DFT results

According to optB86b-vdW, cubic RuTiBa$_2$O$_6$ in Fm$\bar{3}$m has a density of states within about 0.2 eV of the Fermi level of 0.270 states/eV per atom, a spin polarisation near the Fermi level of -69.82 % and a largest spin moment on one atom of 1.352 μB. At the r2SCAN meta-GGA level, hexagonal PdYCd in P$\bar{6}$2m shows a density of states within about 0.2 eV of the Fermi level of 0.702 states/eV per atom. According to DFT (PBEsol), hexagonal indium bismuthide in P6$_3$/mmc (remark: doubtful) has a density of states within about 0.2 eV of the Fermi level of 0.611 states/eV per atom. At the DFT (PBE) level, tetragonal Cu$_3$RuW$_2$Ti$_2$ in I4mm shows a density of states within about 0.2 eV of the Fermi level of 0.796 states/eV per atom. At the DFT-LDA level, cubic Rh$_3$Ge in Pm$\bar{3}$m (on the lattice of Pd3Ge) shows a density of states within about 0.2 eV of the Fermi level of 1.245 states/eV per atom and a mean Fermi velocity of 2.420 10⁵ m/s. According to WC, cubic AlTi$_3$B in Pm$\bar{3}$m (-2.4% uniaxial strain along [110]) has a density of states within about 0.2 eV of the Fermi level of 0.610 states/eV per atom. According to PW91, an atomically thin sheet of WTaS$_4$ (+1.5% uniaxial strain along a shortest lattice vector) has a density of states within about 0.2 eV of the Fermi level of 0.395 states/eV per atom. According to revPBE, cubic OsV$_6$Ge in Pm$\bar{3}$ has a density of states within about 0.2 eV of the Fermi level of 0.856 states/eV per atom.